{"compound": "triclinic C11H19NO6", "space_group": "P-1, No. 2", "method": "r²SCAN+rVV10", "effective mass of electrons at an angle of 18° to the crystallographic c axis [m_e]": 23, "electron effective mass at 22° from the normal to the ac plane [m_e]": 30}
{"compound": "Ba3ScBi3", "space_group": "Cmce", "method": "r²SCAN+rVV10", "effective mass of electrons along the crystallographic b axis [m_e]": 1.7, "electron effective mass me* along the c direction [m_e]": 2.0, "electron effective mass along [100] [m_e]": 3.5}
{"compound": "K3ZnNi2F9", "space_group": "P4/mmm", "method": "r²SCAN+U", "electron effective mass in the ab plane [m_e]": 3.0}
{"compound": "triclinic KVH2Cl8", "space_group": "P-1, No. 2", "method": "r²SCAN+rVV10", "effective mass of electrons at an angle of 14° to the crystallographic b axis [m_e]": 3.3, "CB effective mass me* at 15° from the a* direction [m_e]": 5.2, "electron effective mass at 2° from c* [m_e]": 50}
{"compound": "orthorhombic K2P3", "space_group": "Fddd, No. 70", "method": "r²SCAN+rVV10", "electron effective mass along [100] [m_e]": 0.45, "effective mass of electrons along the crystallographic b axis [m_e]": 1.5, "electron effective mass me* along the c direction [m_e]": 4.8}
{"compound": "tetragonal ordered BaZr0.25Ti0.75O3", "space_group": "I4mm, No. 107", "method": "r2SCAN", "electron effective mass in the ab plane [m_e]": 0.50, "electron effective mass me* along the c direction [m_e]": 8.3}
{"compound": "scheelite-type yttrium chromate(V)", "method": "r²SCAN+U", "electron effective mass in the ab plane [m_e]": 1.7, "electron effective mass me* along the c direction [m_e]": 6.7}
{"compound": "trigonal C10H8N4S", "space_group": "P3221, No. 154", "method": "r²SCAN+rVV10", "electron effective mass me* along the c direction [m_e]": 2.6}
{"compound": "orthorhombic AgCrHfSe4", "space_group": "Imma, No. 74", "method": "r2SCAN", "effective mass of electrons along the crystallographic b axis [m_e]": 0.41, "electron effective mass along [100] [m_e]": 0.84, "electron effective mass me* along the c direction [m_e]": 2.7}
{"compound": "orthorhombic K2AgZnBr5", "space_group": "Cmc21, No. 36", "method": "r²SCAN+rVV10", "electron effective mass along [100] [m_e]": 0.25, "electron effective mass me* along the c direction [m_e]": 0.42, "effective mass of electrons along the crystallographic b axis [m_e]": 0.71}
{"compound": "triclinic Tl2CrTi2S6", "space_group": "P-1, No. 2", "method": "r2SCAN", "effective mass mn* for electrons 6° away from the a axis [m_e]": 0.87, "effective mass of electrons at an angle of 12° to the crystallographic c axis [m_e]": 2.5, "electron effective mass at 9° from the normal to the ac plane [m_e]": 6.3}
{"compound": "C7H6CoN4", "space_group": "C2/c", "method": "r²SCAN+rVV10", "effective mass of electrons along the crystallographic b axis [m_e]": 30, "electron effective mass at 5° from [101] [m_e]": 49}
{"compound": "Sr2CoTeO6", "space_group": "P-1", "method": "r²SCAN+U", "effective mass of electrons at an angle of 18° to the crystallographic b axis [m_e]": 0.38, "electron effective mass at 5° from c* [m_e]": 0.44, "electron effective mass at 13° from [1−10] [m_e]": 0.45}
{"compound": "monoclinic NaC2O3N2H3", "space_group": "P21/m, No. 11", "method": "r2SCAN", "effective electron mass m*e (∥ [10−1]) [m_e]": 2.8, "electron effective mass at 21° from [101] [m_e]": 9.4, "effective mass of electrons along the crystallographic b axis [m_e]": 9.7}
{"compound": "monoclinic CaPdF4", "space_group": "P21/c, No. 14", "method": "r2SCAN", "electron effective mass me* along the c direction [m_e]": 4.2, "effective mass of electrons along the crystallographic b axis [m_e]": 20}
{"compound": "monoclinic BaHCl3", "space_group": "P21/c, No. 14", "method": "r²SCAN+rVV10", "effective mass of electrons at an angle of 19° to the crystallographic c axis [m_e]": 0.49, "effective mass of electrons along the crystallographic b axis [m_e]": 0.55, "CB effective mass me* at 19° from the a* direction [m_e]": 0.57}
{"compound": "monoclinic Sr2CrTiO6", "space_group": "C2/m, No. 12", "method": "r²SCAN+U", "effective mass of electrons along the crystallographic b axis [m_e]": 0.50, "electron effective mass me* along the c direction [m_e]": 0.51, "conduction-band effective mass along the bc-plane normal [m_e]": 8.1}
{"compound": "trigonal CsCdInCl6", "space_group": "P312, No. 149", "method": "r²SCAN+rVV10", "electron effective mass in the ab plane [m_e]": 0.77, "electron effective mass me* along the c direction [m_e]": 0.75}
{"compound": "Fr2Al2Sb2O7", "space_group": "P-3m1", "method": "r2SCAN", "electron effective mass in the ab plane [m_e]": 0.65, "electron effective mass me* along the c direction [m_e]": 1.7}
{"compound": "monoclinic AgCuF3", "space_group": "P21/c, No. 14", "method": "r2SCAN", "electron effective mass at 4° from c* [m_e]": 6.8, "effective mass mn* for electrons 4° away from the a axis [m_e]": 15, "effective mass of electrons along the crystallographic b axis [m_e]": 17}
{"compound": "orthorhombic Na3BaSr2BiAs2", "space_group": "Amm2, No. 38", "method": "r²SCAN+rVV10", "electron effective mass along [100] [m_e]": 0.14, "electron effective mass me* along the c direction [m_e]": 0.22, "effective mass of electrons along the crystallographic b axis [m_e]": 0.24}
{"compound": "orthorhombic Na2LiGaAs2", "space_group": "Cmce, No. 64", "method": "r2SCAN", "effective mass of electrons along the crystallographic b axis [m_e]": 0.17, "electron effective mass me* along the c direction [m_e]": 0.18, "electron effective mass along [100] [m_e]": 0.18}
{"compound": "orthorhombic CaZnO2", "space_group": "Pna21, No. 33", "method": "r2SCAN", "electron effective mass along [100] [m_e]": 0.36, "effective mass of electrons along the crystallographic b axis [m_e]": 0.40, "electron effective mass me* along the c direction [m_e]": 0.40}
{"compound": "monoclinic Na3SiS3", "space_group": "P21/c, No. 14", "method": "r2SCAN", "effective mass of electrons along the crystallographic b axis [m_e]": 0.39, "electron effective mass at 5° from [10−1] [m_e]": 0.45, "electron effective mass at 7° from [101] [m_e]": 1.6}